Calculated properties

According to DFT-HSE06, B2AsSb (R3m, #160) (+1.5% uniaxial strain along [1-100]) has a computed electronic band gap of 1.19 eV.
At the DFT-HSE06 level, PbSc3 (P63/mmc, #194) shows a bulk modulus K of 67 GPa.
According to rVV10, BiSb3S6 (Pm, #6) has a ΔH_f of -0.40 eV per atom.
At the DFT-HSE06 level, AlIn2 (C2/m, #12) shows a computed electronic band gap of 0.00 eV.